formula; space group; case; method; remark; migration barrier for diffusion within the (010) plane (without zero-point energy) [eV]; migration barrier for diffusion within the (010) plane (with zero-point energy from r2SCAN) [eV]
TiSi2; Cmcm; S migration by the interstitial mechanism, on the way S takes a site of Si and pushes that atom out; RPBE on rescaled r²SCAN geometries; "not checked against measurements; an unconverged hop may be higher"; 0.78; 0.75